## Mn₂FeNi (P2/m, #10), +0.8% isotropic strain within the (001) plane
GGA-PBE results
remark: doubtful
magnetization M: 0.51 μ_B/atom

## FeNiB₂ (Amm2, #38), -2.4% isotropic strain within the (001) plane
GGA-PBE results
magnetization M: 0.29 μ_B/atom